free-standing (111) slab of polar orthorhombic (Pca21) HfO<sub>2</sub> with 3 cation layers, polar axis c, bare / r²SCAN+rVV10 (remark: the same calculation in HSE06 missed its lab check; the k-mesh can miss a band edge) / bulk-referenced ionization potential of the positively polarized surface: 6.82 eV / ionization energy from the bulk VBM at the negative polar surface: 8.01 eV
a free-standing (100) film of 6 cation layers cut from monoclinic (P21/c) ZrO2, with 1 HF taken up on each face per 28 Å² cell / r²SCAN+rVV10 (remark: the same calculation in HSE06 missed its lab check; sensitive to the arrangement of H; the k-mesh can miss a band edge) / bulk-referenced ionization potential (average of the two surfaces): 8.23 eV
a free-standing (011) film of 8 cation layers cut from polar orthorhombic (Pca21) Hf0.5Zr0.5O2, polar axis c, Hf and Zr in alternate planes, with 3 H2O taken up on each face per 37 Å² cell / r²SCAN+rVV10 (remark: not checked against measurements; sensitive to the arrangement of H; the k-mesh can miss a band edge) / ionisation potential at the positive polar surface: 4.68 eV / IE of the P⁻ face: 6.98 eV / electron affinity of the positive polar surface: 1.66 eV / electron affinity E<sub>vac</sub> − E<sub>C</sub> on the side with negative bound polarization charge: 3.96 eV / theoretical band gap (counting any surface states): 3.02 eV